Computed values

formula & space group & case & functional & result \\
\hline
B2 PdIn & - & substitutional Ca on the Pd site, 1 in every 16 substituted & r2SCAN & lattice constant a 3.301 Å; doped-site bond distance d$_{avg}$, averaged over the 8 nearest neighbours 3.016 Å; ΔV/V (per-atom volumes) 3.066 % \\
TiIr$_2$Al$_8$ & Immm & substitutional Pb on the Al site (next to 7 Al, 3 Ir and 1 Ti), doped with 6.25% lead & r2SCAN & lattice constant a 3.992 Å; length of lattice vector b 7.623 Å; c-axis length 11.43 Å; doped-site bond distance d$_{avg}$, averaged over the 11 nearest neighbours 2.891 Å; ΔV/V (per-atom volumes) 3.059 % \\
Co2PtPd & P4/mmm & Li substituting for Pd, 25% Li & PBEsol & lattice constant a 2.627 Å; c-axis length 14.71 Å; doped-site bond distance d$_{avg}$, averaged over the 12 nearest neighbours 2.612 Å; ΔV/V (per-atom volumes) -1.109 % \\
Ta$_2$W$_3$ & - & slab cut parallel to the (001) plane, ~8 Å thick ({100} of the parent cubic lattice) & PBEsol & lattice constant a 3.195 Å; average distance from each atom to its closest neighbor 2.685 Å; thickness d from the bottommost to the topmost atom 6.063 Å \\
MgCdSTe & R3m & substitutional Mn on the Cd site (next to 1 S and 3 Te), 1 in every 8 substituted & r2SCAN & lattice constant a 4.323 Å; c-axis length 42.62 Å; doped-site bond distance d$_{avg}$, averaged over the 4 nearest neighbours 2.617 Å; ΔV/V (per-atom volumes) -0.835 % \\
Ba$_2$MgPtO$_6$ & Fm$\bar{3}$m & - & r2SCAN & lattice constant a 8.086 Å \\
Na$_2$BiInSe$_4$ & P2/m & - & r2SCAN & lattice constant a 7.120 Å; length of lattice vector b 4.098 Å; c-axis length 7.400 Å; lattice angle β of the conventional cell 108.6 ° \\
Hf$_3$TiN$_4$ & P4/mmm & substitutional O on the N site (next to 2 Hf and 4 Ti), 1 in every 16 substituted & r2SCAN & lattice constant a 3.167 Å; c-axis length 8.924 Å; doped-site bond distance d$_{avg}$, averaged over the 6 nearest neighbours 2.337 Å; ΔV/V (per-atom volumes) 0.226 % \\
Hf$_4$In$_2$BN & P$\bar{3}$m1 & substitutional Pb on the In site, 1 in every 8 substituted & r2SCAN & lattice constant a 3.352 Å; c-axis length 14.70 Å; doped-site bond distance d$_{avg}$, averaged over the 12 nearest neighbours 3.244 Å; ΔV/V (per-atom volumes) 0.228 % \\
Ta$_2$Co & I4/mcm & substitutional Cd on the Ta site, 1 in every 16 substituted & r2SCAN & lattice constant a 6.086 Å; c-axis length 4.977 Å; doped-site bond distance d$_{avg}$, averaged over the 15 nearest neighbours 2.998 Å; ΔV/V (per-atom volumes) 0.445 % \\
AsSe$_2$ & C2/m & substitutional Bi on the Se site (next to 1 Se), 1 in every 24 substituted & r²SCAN+D3(BJ) & lattice constant a 15.22 Å; length of lattice vector b 3.855 Å; c-axis length 5.718 Å; average nearest-neighbor distance at the doped site 2.678 Å; ΔV/V (per-atom volumes) 1.238 % \\
Ca2AgCu4As3 & C222 & Se substituting for As (4-fold site), 1 in 9 & r2SCAN & lattice constant a 5.849 Å; length of lattice vector b 5.841 Å; c-axis length 10.40 Å; doped-site bond distance d$_{avg}$, averaged over the 4 nearest neighbours 2.642 Å; ΔV/V (per-atom volumes) 0.804 % \\